DFT results

Q: What does r²SCAN give for Ni12IrPt3 (P4/mmm)?
A: The worst-axis ρ0λ is 8.46 ×10⁻¹⁶ Ω m² and the degree of spin polarization of the current is 44 %.

Q: What does r²SCAN give for FeV₁₁B₈ (#10)?
A: The worst-axis ρ0λ is 25.5 ×10⁻¹⁶ Ω m² and the degree of spin polarization of the current is -22 %.

Q: What does r²SCAN give for Ta4AuC3 (P63/mmc)?
A: The shortest Ta–C distance is 2.16 Å and the shortest Ta–Au distance is 2.91 Å.

Task: estimate the r2SCAN+U result for CrAgCaCl₆ (#163).
Answer: magnetization M 0.33 μB per atom

Task: estimate the HSE result for Ca2LaRuO6 (Pc).
Answer: calculated energy gap 2.85 eV

Q: What does r2SCAN+U give for Cr₂BiCaO₈ (#22)?
A: The average volume per atom is 13.8 A^3/atom.

Q: What does r²SCAN give for Al₂AgMgSc₄ (#166)?
A: The ε2 at 3 eV excluding the intraband (Drude) term is 9.9 and the ε2 at 5 eV excluding the intraband (Drude) term is 7.1.

Task: estimate the r²SCAN result for HfNi4Pd (F-43m).
Answer: ε2 at 3 eV excluding the intraband (Drude) term 11 and ε2 at 5 eV excluding the intraband (Drude) term 10

Task: estimate the r²SCAN result for AgH₃C₅O₃S (#2).
Answer: bulk modulus divided by modulus of rigidity 2.30, longitudinal sound velocity 3.33 km/s, transverse speed of sound 1.75 km/s, Debye-averaged speed of sound 1.95 km/s, T_Debye 261 K and glass limit of κ_lat 0.76 W/(m·K)

Task: estimate the r2SCAN+SOC result for MgCaF₄ (#15).
Answer: valence-band spin splitting 0.00 meV, α (VB spin splitting) 0.00 eV Å, conduction band spin-splitting energy 0.00 meV and spin-splitting parameter α of the conduction band 0.00 eV Å

Q: What does HSE give for CeTlCs₂F₆ (#225)?
A: The maximum absolute local magnetic moment on Ce (atomic-sphere integration) is 0.93 Bohr magnetons.

Task: estimate the r2SCAN+rVV10 result for Bi₂Sc₃Se (#12).
Answer: elastic stiffness C11 124 GPa, elastic stiffness C12 37.8 GPa, elastic stiffness C13 52.0 GPa, elastic stiffness C22 124 GPa, elastic stiffness C23 51.4 GPa and elastic stiffness C33 113 GPa

Q: What does r²SCAN give for Co₅Fe (#65)?
A: The iron electric field gradient (Vzz) is 1.09 ×10²¹ V/m² and the Fe-site field-gradient asymmetry parameter is 0.69.

Q: What does r2SCAN+U give for NiAgYF₆ (#163)?
A: The silver electric field gradient (Vzz) is 1.55 ×10²¹ V/m², the Ag-site field-gradient asymmetry parameter is 0.00, the yttrium electric field gradient (Vzz) is 8.70 ×10²¹ V/m², the Y-site field-gradient asymmetry parameter is 0.00, the nickel electric field gradient (Vzz) is 0.21 ×10²¹ V/m² and the Ni-site field-gradient asymmetry parameter is 0.00.

Q: What does r²SCAN give for AlSc₃ (#194)?
A: The elastic stiffness C11 is 123 GPa, the elastic stiffness C12 is 41.1 GPa, the elastic stiffness C13 is 41.7 GPa, the elastic stiffness C33 is 124 GPa and the elastic stiffness C44 is 51.6 GPa.

Task: estimate the r²SCAN result for WTcIr2 (Cmcm).
Answer: W 5d partial density of states at the Fermi level per eV per W atom 0.30, Tc 4d partial density of states at the Fermi level per eV per Tc atom 0.74 and Ir 5d partial density of states at the Fermi level per eV per Ir atom 0.35

Task: estimate the r²SCAN result for Sc2Co2Sn (Cmmm).
Answer: scandium electric field gradient (Vzz) -1.47 ×10²¹ V/m², Sc-site field-gradient asymmetry parameter 0.42, magnitude of e²qQ/h at the Sc site 7.83 MHz, highest Sc NQR frequency 1.65 MHz, cobalt electric field gradient (Vzz) -2.32 ×10²¹ V/m² and Co-site field-gradient asymmetry parameter 0.75

Q: What does r²SCAN give for NbSc₂ (#12)?
A: The modulus of elasticity in shear is 39.2 GPa, the tensile modulus is 101 GPa, the Poisson's ratio ν is 0.29, the crystallographic density Dx is 4.62 g/cm3, the incompressibility K is 80.6 GPa and the universal anisotropy index A^U is 0.49.

Q: What does r2SCAN+rVV10 give for C₆H₉Cl₃O (#14)?
A: The density-of-states mass of conduction electrons is 13 mₑ, the effective conduction band density of states (300 K) is 1.1e+21 cm⁻³, the energy separation between the two lowest conduction bands is 0.00 eV, the m*_DOS,h is 24 mₑ, the NV (300 K) is 2.9e+21 cm⁻³ and the VB1–VB2 splitting is 0.00 eV.

Q: What does r2SCAN+rVV10 give for C₈H₃₂Mg₂N₂O₂₄ (#2)?
A: The ΔHf is -1.09 eV atom⁻¹.

Task: estimate the r²SCAN result for Al₂Pt₂Co₂MnTi (#115).
Answer: ε2 at 0.5 eV excluding the intraband (Drude) term 25, ε2 at 0.75 eV excluding the intraband (Drude) term 12, ε2 at 1 eV excluding the intraband (Drude) term 7.1, ε2 at 1.25 eV excluding the intraband (Drude) term 9.3, ε2 at 1.5 eV excluding the intraband (Drude) term 14 and ε2 at 2 eV excluding the intraband (Drude) term 21

Task: estimate the r²SCAN result for SnIrNiSc (#216).
Answer: bare conduction-electron plasma energy Ep 2.32 eV, lowest-energy plasmon 14.59 eV, solar absorptance of an opaque sample 48 %, visible light transmittance of a 10 nm film 33 % and average imaginary part of the interband relative permittivity (800–2500 nm) 48

Q: What does r²SCAN give for PbPdY (#189)?
A: The volume-normalised absorption cross-section of a small spherical particle in water over 400–700 nm is 14 μm²/μm³ and the volume-normalised absorption cross-section of a small spherical particle in water over 700–1350 nm is 3.5 μm²/μm³.

Task: estimate the r²SCAN result for ScMgNi (I4mm).
Answer: shortest Sc–Ni distance 2.63 Å and shortest Mg–Ni distance 2.72 Å